Task: estimate the r2SCAN+rVV10 result for monoclinic (P21/c) ZrO2 with Gd on 6.25% of the cation sites and compensating vacancies on 1.56% of the O sites (clamped to the polar phase's (111) plane at +1% biaxial strain, in its own lowest orientation, one quasi-random Zr30Gd2O63 cell).
Answer: mean Bader charge of Gd 2.19 e, mean Bader charge of Zr 2.67 e and mean Bader charge of O -1.34 e

Q: What does TASK on r2SCAN geometries give for GaAs (F-43m) at 6.25% O occupancy of the As site (1.4×10²¹ O atoms per cm³) (without spin-orbit coupling, periodic arrangement of neutral dopant atoms, undoped bulk r2SCAN cell dimensions) (remark: not checked against measurements; its carriers are neither clearly free nor bound; the conduction band edge is ill-defined)?
A: The shift on doping of the lowest level into which the conduction band edge splits is -1.296 eV, the spectral weight of the lowest level into which the conduction band edge splits is 54 %, the shift on doping of the second-lowest level into which the conduction band edge splits is 0.935 eV and the spectral weight of the second-lowest level into which the conduction band edge splits is 34 %.

Task: estimate the r2SCAN on r2SCAN+rVV10 geometries result for Li_Al at the 180° domain wall parallel to (10-10) in hexagonal wurtzite AlN (zigzag IDB* wall, defect charge q = -2, A_wall = 93 Å² per defect, flat-wall switching path) (remark: not checked against measurements; the path didn't fully converge; uncorrected for its images' field, which can attract the wall).
Answer: barrier for the wall to step through the defect (easier direction) 2.358 eV, barrier for the wall to step through the defect (harder direction) 2.814 eV, highest overall climb for the wall to pass the defect (easier direction) 3.385 eV and highest overall climb for the wall to pass the defect (harder direction) 3.453 eV

Q: What does DD-r2SCAN give for a Mo interstitial (Mo_i) in diamond cubic elemental silicon (space group Fd-3m, #227) (lowest formation energy configuration for each q)?
A: The isotropic principal value of the elastic dipole (positive if it expands the crystal) (charge +1, Fermi level at the valence band top) is 3.2 eV.

Task: estimate the optB88-vdW//rev-vdW-DF2 result for SiCl2CH2CHCH2 adsorbed on RhSi(011) (MnP type, b < a < c setting) with Si termination (remark: the same calculation in rev-vdW-DF2 missed its lab check; some starts fell apart, so it may be short-lived).
Answer: formation energy (against CH4(g), SiH4(g), HCl(g) and H2(g)) -0.62 eV

Task: estimate the scalar-relativistic ωB97M-V result for a pair of neutral Br and Re atoms in vacuum (pair energy minus the sum of the isolated-atom energies, lowest state found) (remark: not checked against measurements; lacks spin-orbit coupling, which matters here).
Answer: interaction energy (1.1 Å apart) 135.2 eV, interaction energy (1.2 Å apart) 86.05 eV, interaction energy (1.3 Å apart) 54.99 eV, interaction energy (1.4 Å apart) 35.07 eV, interaction energy (1.5 Å apart) 22.07 eV and interaction energy (1.6 Å apart) 13.03 eV

Task: estimate the DFT (LDA) result for tetragonal (P42/nmc) Hf0.5Zr0.5O2 with Y on 6.25% of the cation sites, Ti on 3.12% of the cation sites and compensating vacancies on 1.56% of the O sites (stress-free, one quasi-random Zr15Hf14Y2TiO63 cell) (remark: not checked against measurements).
Answer: mean optical permittivity 5.38

Q: What does DFT-HSE06 give for V_N in a TaN(001)/a-HfO2/TaN(001) stack with 4.8 extra O atoms per nm² (at a depth of 4.4 Å into the electrode from interface 1, bonded to 6 Ta, 8.0×10¹³ cm⁻²) (remark: one site in one model; not checked against measurements)?
A: The formation energy at the electrode's Fermi level (against N2 molecules) is 0.57 eV.

Q: What does r2SCAN+rVV10 give for a regular B-N bond near the interface of h-BN on monolayer MoS2 (1.8 Å into the h-BN from interface 1, total charge 0, reaction: among the atoms of B-N + H2, a step that breaks H-H and forms B-H and N-H) (remark: one path at one site in one model; an end point may not be fully relaxed; may include a change elsewhere in the stack; not checked against measurements)?
A: The reaction energy (final less initial state) is 1.26 eV.

Task: estimate the scalar-relativistic LDA result for a pair of neutral Sc and Ta atoms in vacuum (pair energy minus the sum of the isolated-atom energies, lowest state found) (remark: not checked against measurements; lacks spin-orbit coupling, which matters here).
Answer: interaction energy (1.6 Å apart) 2.856 eV, interaction energy (1.8 Å apart) -1.825 eV, interaction energy (2 Å apart) -3.377 eV and interaction energy (2.2 Å apart) -3.564 eV

Q: What does scalar-relativistic r2SCAN give for a pair of neutral He and Ba atoms in vacuum (most stable electronic state found)?
A: The highest occupied orbital energy (0.35 Å apart) is -3.21 eV, the highest occupied orbital energy (0.4 Å apart) is -3.14 eV, the highest occupied orbital energy (0.45 Å apart) is -3.08 eV, the highest occupied orbital energy (0.5 Å apart) is -3.05 eV, the highest occupied orbital energy (0.6 Å apart) is -3.00 eV and the highest occupied orbital energy (0.7 Å apart) is -2.31 eV.

Q: What does optB88-vdW//rev-vdW-DF2 give for CH3N(C)CH2CH2N(CH)CH3 on Al/Ni-terminated NiAl(110) (remark: the same calculation in rev-vdW-DF2 missed its lab check)?
A: The formation energy (against CH4(g), NH3(g) and H2(g)) is 7.02 eV.

Q: What does DFT-r2SCAN give for a vacant O site near the interface of the HfO2/SiO2 stack on the (110) face of Si (in amorphous HfO2, 4.8 Å from the first SiO2/HfO2 interface (interface 2), site coordinated by 3 Hf) (remark: one site in one model; shallow levels aren't counted; a lower structure may be missing)?
A: The stable charge across the gap of Si is 2 e.

Task: estimate the PBE0-D3(BJ) result for gaseous Ir(acac)(C4H6) (C4H6: butadiene, acac: acetylacetonato).
Answer: Ir-O distance (centre to ligand) 2.026 Å, shortest Ir-C distance (centre to ligand) 2.072 Å, longest Ir-C distance (centre to ligand) 2.098 Å, intrinsic atomic orbital charge on the central Ir 0.72 e and Bader charge on the central Ir 0.79 e

Q: What does a collision-limit estimate on ωB97M(2)//PBE0-D3(BJ) give for the gas-phase reaction Si(GeH3)(OMe)3 → Si(OMe)3 + GeH3 (remark: not checked against measurements)?
A: The log10 of an upper bound on the high-pressure rate constant in s⁻¹ (200 °C) is -17.7, the log10 of an upper bound on the high-pressure rate constant in s⁻¹ (300 °C) is -11.5 and the log10 of an upper bound on the high-pressure rate constant in s⁻¹ (400 °C) is -7.1.

Q: What does DFT-r2SCAN give for SrAu2Al2 (space group P4/nmm) (r2SCAN structure)?
A: The product ρλ of resistivity and mean free path (constant mean free path, along a) is 10.9 ×10⁻¹⁶ Ω m², the product ρλ of resistivity and mean free path (constant mean free path, along c) is 32.9 ×10⁻¹⁶ Ω m² and the product ρλ of resistivity and mean free path (constant mean free path, from the conductivity's mean over directions) is 14.0 ×10⁻¹⁶ Ω m².

Task: estimate the DFT-PBEsol result for layered hexagonal phase of Ga0.75Sc0.25N with a lutetium cation fraction of 16.7%, constrained to stay flat (zero external stress, random alloy modelled by one Ga28Sc12Lu8N48 SQS) (remark: not checked against measurements).
Answer: energy relative to the wurtzite phase 135.7 meV per formula unit

Task: estimate the DFT (LDA) result for antipolar ZrO2 (orthorhombic, Pbca, No. 61) with site occupancies of 12.5% Y (cation) and 6.25% F (anion) (zero external stress, random alloy modelled by one Zr28Y4O60F4 SQS) (remark: not checked against measurements).
Answer: shortest edge of the pseudocubic cell 5.036 Å, middle edge of the pseudocubic cell 5.084 Å and longest edge of the pseudocubic cell 5.231 Å

Task: estimate the HISS result for the oxygen vacancy near the interface between a HfO2/SiO2 stack and Si0.75Ge0.25(001) strained to the silicon lattice (2.6 Å into the amorphous SiO2 from interface 1, the upper (001) face of Si0.75Ge0.25 against SiO2, total charge 0, reaction: among the atoms of Si-Si + H2, a step that breaks H-H and forms Hf-O, Si-H and Si-H) (remark: one path at one site in one model; the reactants have a lower arrangement; not checked against measurements).
Answer: reaction energy (final less initial state) -2.64 eV

Q: What does PBEsol on HSE06 geometries give for P on Ge's site next to a vacancy of Si in zinc-blende SiGe (space group F-43m) (an ordered alloy, charge 0, spin 1/2, about Cs symmetry, nucleus: Si with 4 Ge at 2.39 to 2.41 Å, 2.4 Å from the atom with the most spin, mean of 2 alike) (remark: the isotropic part lacks core polarization)?
A: The isotropic ²⁹Si hyperfine coupling a is -9.44 MHz and the axial ²⁹Si hyperfine coupling b (A∥ = a + 2b) is -3.62 MHz.

Q: What does LC-ωPBE-D3(BJ)/SMD//B3LYP-D4 give for HCl attack on a VO(OH)2-OVO(OH)2 cluster representing V2O5 with V–O bond rupture in aqueous medium (1 M preassembled etchant plus 3 more explicit water molecules, initial binding of the incoming ligand at the metal, not the lowest channel identified) (remark: this method missed its lab check; the metal has fewer neighbors than in many solids, so may react far more easily than its film; the metal may hold too few waters; ωB97M-V's barriers on metals are below measured ones; forms with a further bridge, which can be much lower, were left out)?
A: The Gibbs energy barrier at 25 °C (largest rise from the reactants or any minimum reached first) is 58.7 kJ/mol.

Q: What does r2SCAN-D4/SMD//B3LYP-D4 give for the aqueous cleavage of the Ge-H bond of GeH(GeH3)2-H (a cluster model of germanium) by OH⁻ (4 further explicit waters, etchant at 1 mol/L, direct path with no adduct) (remark: this method missed its lab check)?
A: The Gibbs energy of the reactant complex relative to the separated reactants (25 °C) is 28.1 kJ/mol, the Gibbs energy of the intermediate relative to the separated reactants (with the bond broken and a new group on the center, 25 °C) is 105.9 kJ/mol, the Gibbs energy of the second transition state relative to the separated reactants (H transfer, 25 °C) is 105.3 kJ/mol and the Gibbs energy of the product complex relative to the separated reactants (25 °C) is 14.0 kJ/mol.

Q: What does DFT-r2SCAN give for a P dopant on a Si site adjacent to a vacancy on the Si sublattice (PSi–VSi) in 4H-carborundum (ground-state configuration along the migration path) (remark: a rival form or path lies close; the supercell may bias an open shell's anisotropy; not checked against measurements)?
A: The lowest principal value of the elastic dipole (positive if it expands the crystal) (charge -2, Fermi level at the valence band top) is -5.0 eV, the middle principal value of the elastic dipole (positive if it expands the crystal) (charge -2, Fermi level at the valence band top) is 2.9 eV and the highest principal value of the elastic dipole (positive if it expands the crystal) (charge -2, Fermi level at the valence band top) is 7.1 eV.

Task: estimate the LDA on r2SCAN+rVV10 geometries result for magnesium replacing aluminum paired with oxygen replacing nitrogen at the 180-degree domain wall on (10-10) in wurtzite AlN (IDB* (zigzag) domain wall, defect charge 0, positions (0.333, 0.667, 0) and (0.333, 0.667, -0.5) in units of the non-polar parent lattice vectors, 93 Å² of wall per defect) (remark: not checked against measurements).
Answer: binding energy to the wall (positive if they attract) -0.026 eV and size of its energy difference between the two domains 0.487 eV

Task: estimate the DD-r2SCAN result for a vacancy on the La sublattice adjacent to a vacancy on the O sublattice (VLa–VO) in rhombohedral lanthanum aluminium oxide (space group R-3c, #167) (lowest formation energy configuration for each q) (remark: rough, as the host's stress is far from linear; not checked against measurements).
Answer: pressure coefficient of the transition level's height above the valence band (0/-1) -3 meV/GPa and pressure coefficient of the transition level's depth below the conduction band (0/-1) -5 meV/GPa

Task: estimate the r2SCAN with semicore states result for a Zn atom (bonded to 5 O at 1.94 to 2.23 Å) in amorphous mixed oxide of indium, gallium and zinc in the atomic proportions 1:1:4 (quenched sample no. 3, free of defects) (remark: such values missed their lab check; a learned potential made the glass).
Answer: quadrupole coupling C_Q of ⁶⁷Zn 15.4 MHz

Q: What does ωB97M-V//ωB97X-D3(BJ) give for the gas-phase dissociation SO2Cl⁺ → SO2⁺ + Cl (remark: not checked against measurements)?
A: The dissociation energy at 0 K is 2.89 eV.

Q: What does rev-vdW-DF2 give for SiH4 on Si-terminated tetragonal MoSi2(112) at an initial Si adatom coverage of 16.9 × 10¹⁴ cm⁻² (slab cell with a surface area of 1.24 nm²) (remark: the surface itself rearranges; the layer rearranges into a lower form than its reference; the layer has a lower arrangement that the search missed)?
A: The Si-H bond length within the adsorbate is 1.49 Å.

Task: estimate the CCSD(T)//PBE0-D3(BJ) result for the gas-phase reaction Si(nBu)Cl3 → SiCl3 + nBu.
Answer: bond dissociation enthalpy at 298 K 384.1 kJ/mol

Task: estimate the rev-vdW-DF2 result for the adsorbed-state conversion of Ti(NH2)I3 into Ti(HI)(NH)I2 on (100)-oriented TiN with nitrogen/titanium surface termination (remark: this method missed its lab check).
Answer: activation barrier from the adsorbed reactant 2.46 eV

Q: What does ωB97M-V//ωB97X-D3(BJ) give for the reaction GaCl2Br(g) → GaCl2(g) + Br(g) (remark: not checked against measurements)?
A: The bond dissociation energy at 0 K is 3.46 eV.

Q: What does B2GP-PLYP-D3(BJ)//ωB97X-D3(BJ) give for the gas-phase dissociative ionization e⁻ + Ga(vinyl)2 → Ga(vinyl)⁺ + C2H3 + 2 e⁻ (remark: not checked against measurements)?
A: The thermochemical threshold energy at 0 K is 9.65 eV.